Computed values

Compound	Space group	Functional	PdSi3P2–PdGe3P2 mixing energy (P1 endmembers as reference) [meV per atom]
Pd2SiGe5P4	P1	HISS	17.66